| crystal | space group | system | theory | result |
|---|---|---|---|---|
| Ge3TiO8 | P2/m, No. 10 | lattice fixed to that of Ge3SiO8 | HSE06 hybrid DFT | theoretical smallest valence-to-conduction band gap at the same k-point 3.341 eV |
| WHfC | P3m1, No. 156 | - | revPBE | density of electronic states g(E) within roughly 0.2 eV on either side of the Fermi level 0.319 states/eV per atom; mean Fermi velocity ⟨vF⟩ 2.225 10⁵ m/s |